Calculated properties

Within rev-vdW-DF2, a 6-atom Nb cluster on α-cristobalite SiO2(101) with 2.4 OSiMe3 and 2.4 OH per nm² (lowest form found, unreacted with the surface) (remark: the same calculation in r2SCAN+rVV10 missed its lab check; may include a change of the surface itself; an atom lies within the surface; rests on an intact structure that is metastable against reacting with the surface; a cluster reacted with the surface in this method; the flat form isn't level) is found to have an energy per atom relative to the bulk metal of 2.63 eV and an energy to split into adsorbed clusters of 3 and 3 atoms of 5.80 eV.

the Co_2 cluster supported on bare rutile TiO2(110) (best structure from the search, no reaction with the substrate) was studied in r²SCAN+rVV10 (remark: this method missed its lab check; an atom lies within the surface; the lowest form lies wholly beneath the top layer; depends on the slab's thickness; the reference is hcp Co, though this method puts fcc lower), where its energy per atom relative to the bulk metal equals 1.64 eV.